{"formula": "tetragonal TiRhCu2", "sg": "I4/mmm", "xc": "PBEsol", "incompressibility [GPa]": 194}
{"formula": "tetragonal Ti3Mo5", "sg": "P4mm", "xc": "PET-MAD-S 1.6 (machine-learned potential)", "incompressibility [GPa]": 152}
{"formula": "monoclinic LiAg2Sc3O6", "sg": "C2/m", "xc": "MACE-MPA-0 (machine-learned potential)", "incompressibility [GPa]": 113}
{"formula": "MnCo2Pt", "sg": "P4/mmm", "xc": "PBEsol", "incompressibility [GPa]": 213}
{"formula": "rhombohedral Nb2Ru3Co", "sg": "R-3m", "xc": "r2SCAN", "incompressibility [GPa]": 270}
{"formula": "tetragonal MgHg2ZnTe4", "sg": "I-42m", "xc": "PBEsol", "incompressibility [GPa]": 42}
{"formula": "monoclinic La3Y3Bi3TeSe2", "sg": "Cm", "xc": "PET-MAD-S 1.6 (machine-learned potential)", "incompressibility [GPa]": 55}
{"formula": "tetragonal NbVAu2", "sg": "P4/mmm", "xc": "optPBE-vdW", "incompressibility [GPa]": 169}
{"formula": "monoclinic Na2CdGeSe2S2", "sg": "C2", "xc": "PBEsol", "incompressibility [GPa]": 29}
{"formula": "rhombohedral Ca2Pd3Zn", "sg": "R-3m", "xc": "PBEsol", "incompressibility [GPa]": 96}
{"formula": "tetragonal Zr5Co", "sg": "P4/mmm", "xc": "PBEsol", "incompressibility [GPa]": 112}
{"formula": "monoclinic HfW2ZrSi4", "sg": "Pm", "xc": "MACE-MPA-0 (machine-learned potential)", "incompressibility [GPa]": 162}